Simulation summary

Formula & Case & Functional & Remark & Log10 of the binding constant at 25 °C & Standard Gibbs energy of reaction at 25 °C [kJ/mol] \\
\hline
aqueous equilibrium [Co(C2H4NO2)2(H2O)2] + C2H4NO2⁻ ⇌ [Co(C2H4NO2)3]⁻ + 2 H2O & ligand, in any protonation state: glycinate & ωB97M-V/SMD//B3LYP-D4 with 12 explicit outer waters & this method missed its lab check; the method's mean absolute error on like measurements is 2.5 log units & 3.7 & -21.0 \\